DFT results

## 4H-SiC (P63mc), (10-10) surface, 8.0 Å film, hydrogen-capped
HSE06@PBE results
calculated smallest direct gap: 3.774 eV
expt.: bulk SiC (3C, F-43m): smallest direct gap 6.0 eV (298 K)

## NaLiNb₂O₆ (R3), neutral lithium-on-sodium antisite, 40-atom host supercell, chemical potentials taken from the elemental phases
PET-OMat-S (machine-learned potential) results
defect formation energy: -0.25 eV

## W₂SSe₃ (P3m1), bromine substitutional on sulfur, substitution level 1/4
PET-OMat-S+D3(BJ) (machine-learned potential) results
substitution energy: 1.29 eV

## Ge₂CO₂ (I4̄m2), 2D slab, 1-layer slab
PBE+D3(BJ) results
remark: doubtful
hole mass (harmonic mean over directions): 0.667 m_e

## Li2ZnOSe (P4/mmm), neutral O vacancy, 40-atom cell, from the pure elements
r²SCAN results
defect formation energy: 4.63 eV

## Mg2SnSiN4 (Pc)
PET-OMat-S+D3(BJ) (machine-learned potential) results
bulk modulus: 142 GPa

## CdZnS2 (P3m1), (11-20) surface, 7.9 Å film
PBE0@PBE results
calculated band gap: 3.97 eV

## PtSb₂ (P3̄m1), (112̄0) facet, film 5.9 angstroms in thickness
GGA-PBE results
calculated band gap: 0.00 eV
expt.: bulk PtSb2 (Pa-3): band gap 0.11 eV (single crystal, thermal gap, resistivity)

## CdZn3O4 (P3m1), (11-20) surface, 4.9 Å film
DFT-LDA results
electron affinity: 4.98 eV

## face-centered cubic Mg, (311) facet, film 9.5 angstroms in thickness
PET-MAD-S 1.6 (machine-learned potential) results
surface energy: 0.82 J/m²
expt.: Mg (P63/mmc): mean surface energy 0.79 J/m²

## Co3NiSi8 (Cmmm)
GGA-PBE results
lattice constant a: 7.602 Å
lattice constant b: 10.74 Å
lattice constant c: 3.790 Å

## WN (P63mc), (10-10) surface, 10.1 Å film
DFT-LDA results
calculated band gap: 0.00 eV

## TiMo₂Si₆ (C222), (001) facet, film 6.5 angstroms in thickness
GGA-PBE results
work function: 4.23 eV

## 1T-SnSSe, 2D slab, 4 monolayers
PBE+D3(BJ) results
remark: doubtful
electron affinity: 5.89 eV

## PtNiSi (I4̄m2), (100) facet, film 9.7 angstroms in thickness
SevenNet-0 (machine-learned potential) results
surface energy: 1.40 J/m²

## HfMoSe₂Te₂, 2D slab
GGA-PBEsol results
calculated band gap: 0.00 eV

## berndtite (SnS₂) (P3̄m1), 2D slab, 3 monolayers
PBE+D3(BJ) results
cleavage energy: 0.34 J/m²

## CaBe₂As₂ (P3̄m1), (112̄0) facet, film 7.7 angstroms in thickness
PBEsol+D3(BJ) results
remark: doubtful: it includes the strain energy of another functional's geometry
surface energy: 1.12 J/m²

## YLaSb2Te2 (P4mm), neutral Sb vacancy, 24-atom cell
GGA-PBEsol results
remark: doubtful
density of states within about 0.4 eV of the Fermi level: 0.282 states/eV per atom

## W2MoCrN4 (P3m1), neutral Cr-on-Mo antisite, 32-atom cell
GGA-PBE results
density of states within about 0.4 eV of the Fermi level: 0.540 states/eV per atom
net spin moment of the cell: 0.011 μB
largest spin moment on one atom: 0.013 μB

## IrO₂ (P4₂/mnm), gallium substitutional on iridium, biaxial ε_∥ = +0.75% on (001), 12.5% Ga
GGA-PBEsol results
remark: doubtful: the average over energy may be far from the value at the Fermi level itself, and can even change the other way
density of states within about 0.4 eV of the Fermi level: 0.456 states/eV per atom

## TiS (P6̄m2), (112̄0) facet, film 8.1 angstroms in thickness
r²SCAN results
remark: doubtful: it includes the strain energy of another functional's geometry
surface energy: 1.82 J/m²

## Co₂PtAl (Pmmm)
GGA-PBEsol results
Poisson's ratio (Hill average): 0.321
longitudinal speed of sound in a polycrystal: 5.326 km/s
transverse speed of sound in a polycrystal: 2.735 km/s
elastic Debye temperature: 395.6 K

## alpha-CsCl
HSE06@PBE results
calculated band gap: 6.65 eV
expt.: band gap 8.3 eV

## GeSi₂C₂Sn (P3m1), (112̄0) facet, film 7.0 angstroms in thickness
GGA-PBEsol results
mean distance to the nearest neighbour: 1.974 Å
distance between the film's outermost nuclei: 6.843 Å
shortest distance between two atoms: 1.789 Å

## PbCdSSe (R3m), (11-20) surface, 8.3 Å film
r2SCAN+rVV10 results
calculated band gap: 2.00 eV

## Al₂O₃ (R3̄), (112̄0) facet, film 4.8 angstroms in thickness
HSE06@PBE results
calculated band gap: 5.27 eV
expt.: bulk Al2O3 (phase not stated): band gap 8.7 eV

## Hf₃Ge₂ (P4/mbm), (100) facet, film 10.8 angstroms in thickness
GGA-PBEsol results
work function: 3.93 eV

## Sn₂PbSiGe₄ (Pm)
DFT-LDA results
density of states within about 0.4 eV of the Fermi level: 0.092 states/eV per atom
highest zone-centre vibration of the computed cell: 353.6 cm⁻¹
energy of mixing from SnSiGe2 and SnPbGe2 in the Pm structure: 24.85 meV/atom

## In, (111) surface slab, ca. 9 Å thick
revPBE results
remark: doubtful
density of states within about 0.2 eV of the Fermi level: 0.379 states/eV per atom

## alpha-ZrSi (Pnma), (001) surface, 5.3 Å film
GGA-PBEsol results
density of states within about 0.2 eV of the Fermi level: 1.018 states/eV per atom

## PbSiC₂ (R3m)
HSE06@PBE results
calculated smallest direct gap: 1.480 eV